Computed values

* Ta₂Mo₂CN(101̄0) slab [P3̄m1], thickness t = 13.4 Å: r2SCAN+SOC surface energy σ 3.09 J/m2